Cu1 Mn1 Sb1 in #119, under biaxial strain of +1% in the (001) plane | PBE | out-of-plane strain ε⊥ for the (001) orientation -1.135 %
I6 Pb1 Sn1 in #146, ε_[11-20] = -0.8%, uniaxial | MACE-MPA-0+D3(BJ) (machine-learned potential) | mean atomic volume 41.4 A^3/atom